AlGaAs2 [Cm] | SCAN (remark: doubtful: it includes the strain energy of another functional's geometry) | enthalpy of mixing ΔH_mix from the P63mc end members GaAs and AlAs 3.506 meV/atom
(010)-oriented orthorhombic ordered W0.5Mo0.5 surface [Cmmm], 8.9 Å film | revPBE (remark: doubtful: it includes the strain energy of another functional's geometry) | surface energy γ 2.9 J m-2
orthorhombic ordered Sn0.5Si0.5O2 [Cmmm], In-on-Si substitution, 1 in 4 | mBJ | total spin magnetic moment of the cell 1 μ_B | largest atomic spin magnetic moment 0.165 μ_B
rhombohedral ScAlO3 [R3c] | rigid-ion Morse (force field) | elastic stiffness constant C44 95.67 GPa | Poisson's ratio (Hill) 0.285 | polycrystalline P-wave velocity 9.435 km/s | aggregate shear-wave velocity V_S 5.174 km/s | θ_D from elastic constants 796.1 K [measured: ScAlO3 (perovskite, Pnma): longitudinal speed of sound = 10.08 km/s (isotropic aggregate value), transverse speed of sound = 5.72 km/s (isotropic aggregate value)]
rhombohedral ordered Al0.5In0.5GaO3 [R3] | GW (G0W0@PBE) | theoretical energy gap 4.0 eV
(11-20)-oriented trigonal ordered InP0.5Sb0.5 surface [P3m1], 6.7 Å film | hybrid DFT (HSE06) | valence band maximum below the vacuum level 5.4 eV
(100)-oriented tetragonal Al3As2Sb surface [I-4m2], 4.2 Å film | SevenNet-l3i5 (machine-learned potential) | surface energy γ 0.5 J m-2
(001)-oriented monoclinic Ni3Bi4 surface [C2/m], 11.1 Å film | DFT-LDA | density of states N(E) averaged over approximately E_F ± 0.2 eV 0.591 states/eV per atom
monoclinic Pd2Au3CuSbSi3 [Pm] | DFT (PBEsol) (remark: doubtful: the cell and its end members may not have kept one structure) | enthalpy of mixing ΔH_mix from the P2/m end members Pd2Au3Cu2Si3 and Pd2Au3Sb2Si3 20.27 meV/atom
monoclinic ordered Sn1.5Ge0.5SiN4 [Pm], neutral Si-on-Sn antisite defect (site 1 of 3), 28-atom cell, from the pure elements | PET-OMat-S+D3(BJ) (machine-learned potential) | energy of formation -3.1 eV
hexagonal Ti3C2Ge [P6_3/mmc], B-on-C substitution, 8.33% B | DFT-LDA | density of states N(E) averaged over approximately E_F ± 0.4 eV 0.299 states/eV per atom
Co2PtTiAl4 [Amm2] | DFT (PBE) | average volume per atom 14 Å3/atom
Ti2Mo3, (100)-oriented slab, about 13 Å thick ({211} on the underlying cubic axes), with Ta for the outermost Ti | RPBE | WF 3.7 eV
β-MoTe2, Bi-on-Te substitution (site 2 of 4), 6.25% Bi | rev-vdW-DF2 | density of states N(E) averaged over approximately E_F ± 0.4 eV 0.382 states/eV per atom
monoclinic MgZn5O6 [C2] | DFT (PBEsol) | orientationally averaged effective hole mass (harmonic average) 0.522 m_0 | modulus of rigidity (Hill average) 40.55 GPa | E_Hill 111.0 GPa
orthorhombic ordered Rb1.5K0.5HgO2 [Amm2] | DFT (PBEsol) | average distance from Rb to its 5 nearest neighbors 2.870 Å
tetragonal ordered Ge0.5Si0.5S2 [I-4], Ga-on-Ge substitution, 1 in 5 | PBE+D3 (remark: doubtful: it includes the strain energy of another functional's geometry) | ΔE_sub 0.1 eV
orthorhombic TiGeSi [F222] | DFT (PBE) | density of states N(E) averaged over approximately E_F ± 0.2 eV 0.373 states/eV per atom
Mo2Se3Te [Cm] | PBE+D3(BJ) (remark: doubtful) | electron effective mass m* 0.52 m_0
orthorhombic HfGe2SiO8 [Cmmm], N-on-O substitution (next to 2 Ge and 1 Hf), 12.5% N | HSE06@PBE | theoretical max. energy gap near E_F 1.823 eV | theoretical HOMO-LUMO gap 1.768 eV | total spin magnetic moment of the cell 1 μ_B | largest atomic spin magnetic moment 0.273 μ_B
(10-10)-oriented trigonal AlIn5N6 surface [P31m], 5.3 Å film | HSE06@PBE | theoretical lowest direct bandgap 1.182 eV
cubic ordered Zn0.5Cd0.5Ni2O4 [F-43m] | SevenNet-0 (machine-learned potential) | maximum phonon frequency at Γ (simulation cell) 545.0 cm-1
(110)-oriented B2 FeRh surface [Pm-3m], 4.2 Å film | DFT (PBEsol) | surface energy γ 2.2 J m-2
ZrMoS4 [P-6m2], neutral Mo-on-Zr antisite, 54-atom cell | r²SCAN+D3(BJ) | density of states N(E) averaged over approximately E_F ± 0.4 eV 0.198 states/eV per atom